Calculated properties

[HISS] monoclinic Ga2O3, C_{O} center, O site type: 3 × Ga at mean 1.87 Å, spin polarization 0 μB at q = +2 and 1 μB at q = +1, metastable minimum used for q = +2 (remark: one charge is never the lowest (negative U); a lower electronic state was found; such values missed their lab check): E(q = +2, Req of q = +1) − E(q = +2, Req of q = +2) = 1.61 eV, Huang–Rhys factor in charge state +2, starting from the geometry of charge state +1 = 44, energy of the effective phonon mode at charge +2, 1D configuration coordinate for the +2/+1 transition = 32 meV, E(q = +1, Req of q = +2) − E(q = +1, Req of q = +1) = 1.73 eV, Huang–Rhys factor in charge state +1, starting from the geometry of charge state +2 = 46, energy of the effective phonon mode at charge +1, 1D configuration coordinate for the +2/+1 transition = 34 meV
[DD-r2SCAN] m-HfO2, Li_{i} center, M_tot = 1 μ_B at q = 0, M_tot = 0 μ_B at q = -1 (remark: one charge is never the lowest (negative U); such values missed their lab check): E(q = 0, Req of q = -1) − E(q = 0, Req of q = 0) = 0.91 eV, Huang–Rhys factor in charge state 0, starting from the geometry of charge state -1 = 28, energy of the effective phonon mode at charge 0, 1D configuration coordinate for the 0/-1 transition = 25 meV, E(q = -1, Req of q = 0) − E(q = -1, Req of q = -1) = 0.76 eV, Huang–Rhys factor in charge state -1, starting from the geometry of charge state 0 = 21, energy of the effective phonon mode at charge -1, 1D configuration coordinate for the 0/-1 transition = 27 meV
[HSE06] β-Si3N4 (P63/m), Ge_{Si}-v_{N} complex, N site type: 3 × Si at mean 1.74 Å, spin polarization 0 μB at q = +1 and 1 μB at q = 0, metastable minimum used for q = 0 (remark: such values missed their lab check): E(q = +1, Req of q = 0) − E(q = +1, Req of q = +1) = 0.84 eV, Huang–Rhys factor in charge state +1, starting from the geometry of charge state 0 = 19, energy of the effective phonon mode at charge +1, 1D configuration coordinate for the +1/0 transition = 36 meV, E(q = 0, Req of q = +1) − E(q = 0, Req of q = 0) = 0.84 eV, Huang–Rhys factor in charge state 0, starting from the geometry of charge state +1 = 19, energy of the effective phonon mode at charge 0, 1D configuration coordinate for the +1/0 transition = 36 meV
[HSE06] low quartz (SiO2), Bi_{Si} center, M_tot = 1 μ_B at q = 0, M_tot = 0 μ_B at q = -1 (remark: such values missed their lab check): E(q = 0, Req of q = -1) − E(q = 0, Req of q = 0) = 1.41 eV, E(q = -1, Req of q = 0) − E(q = -1, Req of q = -1) = 1.29 eV
[HSE06] Si-I, S_{Si}-Sn_{Si} complex, M_tot = 0 μ_B at q = +2, M_tot = 1 μ_B at q = +1 (remark: such values missed their lab check): E(q = +2, Req of q = +1) − E(q = +2, Req of q = +2) = 0.03 eV, Huang–Rhys factor in charge state +2, starting from the geometry of charge state +1 = 1.4, energy of the effective phonon mode at charge +2, 1D configuration coordinate for the +2/+1 transition = 25 meV, E(q = +1, Req of q = +2) − E(q = +1, Req of q = +1) = 0.03 eV, Huang–Rhys factor in charge state +1, starting from the geometry of charge state +2 = 1.3, energy of the effective phonon mode at charge +1, 1D configuration coordinate for the +2/+1 transition = 23 meV
[HSE06] wurtzite GaN (P63mc), K_{Ga} center, M_tot = 2 μ_B at q = 0, M_tot = 1 μ_B at q = -1 (remark: the spin is unsure; such values missed their lab check): E(q = 0, Req of q = -1) − E(q = 0, Req of q = 0) = 0.58 eV, Huang–Rhys factor in charge state 0, starting from the geometry of charge state -1 = 16, energy of the effective phonon mode at charge 0, 1D configuration coordinate for the 0/-1 transition = 30 meV, E(q = -1, Req of q = 0) − E(q = -1, Req of q = -1) = 0.62 eV, Huang–Rhys factor in charge state -1, starting from the geometry of charge state 0 = 16, energy of the effective phonon mode at charge -1, 1D configuration coordinate for the 0/-1 transition = 32 meV
[HSE06] sapphire (Al2O3), Se_{O} center, M_tot = 1 μ_B at q = +1, M_tot = 0 μ_B at q = 0 (remark: one charge is never the lowest (negative U); such values missed their lab check): E(q = +1, Req of q = 0) − E(q = +1, Req of q = +1) = 1.14 eV, Huang–Rhys factor in charge state +1, starting from the geometry of charge state 0 = 16, energy of the effective phonon mode at charge +1, 1D configuration coordinate for the +1/0 transition = 59 meV, E(q = 0, Req of q = +1) − E(q = 0, Req of q = 0) = 1.22 eV, Huang–Rhys factor in charge state 0, starting from the geometry of charge state +1 = 17, energy of the effective phonon mode at charge 0, 1D configuration coordinate for the +1/0 transition = 63 meV
[r²SCAN] hafnium zirconium oxide HfZrO4 (Pc), Co_{Hf} center, spin magnetic moments of 4 and 5 μB in charge states +1 and 0, respectively, metastable in charge state +1 (remark: the same atoms are lower as another defect; may be a broken-symmetry spin state; a lower electronic state was found; the spin is unsure; from an extrapolated curve; such values missed their lab check): E(q = +1, Req of q = 0) − E(q = +1, Req of q = +1) = 0.67 eV, Huang–Rhys factor in charge state +1, starting from the geometry of charge state 0 = 19
[DD-r2SCAN] 4H-SiC, C_{i} center, spin magnetic moments of 2 and 1 μB in charge states 0 and -1, respectively, metastable in charge state 0 (remark: such values missed their lab check): E(q = 0, Req of q = -1) − E(q = 0, Req of q = 0) = 1.12 eV, Huang–Rhys factor in charge state 0, starting from the geometry of charge state -1 = 25, energy of the effective phonon mode at charge 0, 1D configuration coordinate for the 0/-1 transition = 43 meV, E(q = -1, Req of q = 0) − E(q = -1, Req of q = -1) = 0.86 eV, Huang–Rhys factor in charge state -1, starting from the geometry of charge state 0 = 15, energy of the effective phonon mode at charge -1, 1D configuration coordinate for the 0/-1 transition = 55 meV
[HISS] indium gallium zinc oxide InGaZnO4 (P2/m), Zn_{Ga}-H_{i} complex, ordered cations, spin moment of 1 μB in the +1 charge state and 0 μB in the 0 charge state (remark: from an extrapolated curve; such values missed their lab check): E(q = +1, Req of q = 0) − E(q = +1, Req of q = +1) = 1.07 eV, Huang–Rhys factor in charge state +1, starting from the geometry of charge state 0 = 35
[DD-r2SCAN] w-AlN, Ge_{Al} center, M_tot = 0 μ_B at q = +1, M_tot = 1 μ_B at q = 0 (remark: one charge is never the lowest (negative U); from an extrapolated curve; such values missed their lab check): E(q = 0, Req of q = +1) − E(q = 0, Req of q = 0) = 1.46 eV, Huang–Rhys factor in charge state 0, starting from the geometry of charge state +1 = 30